Calculated properties

Compound	Symmetry	Case	Method	Remark	Top optical phonon [cm⁻¹]
ZnAgLaAs2	P3m1	[1-100]–[0001] shear strain: +5.4%	MACE-MPA-0 (machine-learned potential)	without LO-TO splitting	178
TiSnPb2O6	P4/mmm	-	SevenNet-0 (machine-learned potential)	without LO-TO splitting	715
Cu2SSe	P-6m2	-	MACE-MPA-0 (machine-learned potential)	doubtful: it relaxed to a cell whose proportions differ from the given one's by over 8%; without LO-TO splitting	194
ScGe2SbSe5	P3m1	-	rVV10	without LO-TO splitting	249
half-Heusler PdMnSb	F-43m	-	PBE	without LO-TO splitting	183
Pd6TiGe3Si3	P3m1	-	MACE-MPA-0 (machine-learned potential)	not the ground state; without LO-TO splitting	377
CoAl3	Pm-3m	+2.4% uniaxial strain along [111]	PBEsol	without LO-TO splitting	422
Hg2AsI	P3m1	-	PET-MAD-S 1.6 (machine-learned potential)	without LO-TO splitting	199